At the r2SCAN on r2SCAN+rVV10 geometries level, (Si_Hf, V_O) defect pair at the 180° domain wall parallel to (100) in the polar orthorhombic Pca2₁ phase of HfO2 (tetragonal component reversed, polar layers kept in register, charge 0, sites (0, 0, 0) and (0.25, -0.25, 0.25) in fractional coordinates of the non-polar parent cell, O site coordination 3, 51 Å² of wall for each defect, switching path with O crossing the cation plane) (remark: not checked against measurements) shows a barrier to domain-wall motion in the defect-free reference, same wall area of 0.090 eV.